Compound  Space group  Case  Theory  Result
ordered Mg₀.₂Cd₀.₈Te  I4̄m2, tetragonal  Hᵢ, in the growth that favours it most  r2SCAN+rVV10 with HSE06 band edges  formation energy E_f of the defect with charge +1 for a Fermi level at the top of the valence band 0.97 eV; formation energy E_f of the defect with charge -1 for a Fermi level at the top of the valence band 3.49 eV
half-Heusler TiPtGe(100) slab  -  top layer a half-occupied layer of Pt, then TiGe, from the bulk band edges  HSE06  ionisation energy 5.0 eV